Calculated properties

DFT-LDA predicts that V2MoRu3 in P4/mmm has a mean density of states in a window of roughly ±0.4 eV centred on E_F of 1.119 states/eV per atom.
r²SCAN+D3(BJ) gives the point defect As_Te in 1T-hafnium(IV) telluride in P-3m1 (sublattice concentration 1/18) a mean density of states in a window of roughly ±0.4 eV centred on E_F of 0.182 states/eV per atom.
MS-B86bl gives the point defect In_Fe in cubic perovskite strontium ferrate(IV) (sublattice concentration 1/7) (remark: doubtful: it includes the strain energy of another functional's geometry) a ΔE_sub of 0.78 eV.
r²SCAN gives the neutral point defect Zn_Si in IrRhZnSi in F-43m (supercell size: 64 atoms) a mean outward relaxation of the nearest neighbours around the defect of 0.083 Å and a largest atomic shift in the host crystal of 0.102 Å.
WC gives Ti4O5 in I4/m a mean density of states in a window of roughly ±0.4 eV centred on E_F of 0.487 states/eV per atom.
HSE12s predicts that the neutral point defect Zr_i in Zr4Bi3 in I-43d (supercell size: 28 atoms) has a mean density of states in a window of roughly ±0.4 eV centred on E_F of 0.564 states/eV per atom.
mBEEF predicts that the point defect P_Te in CuHg2GaTe4 in I-42m (sublattice concentration 1/16) (remark: doubtful: it includes the strain energy of another functional's geometry) has a ΔE_sub of 0.91 eV.
OFR2 predicts that the neutral point defect V_Zn (site 1 of 5) in Ca2NiZn7 in P-4m2 (supercell size: 30 atoms, reference: pure elements) (remark: doubtful: it includes the strain energy of another functional's geometry) has a defect formation energy of 0.64 eV.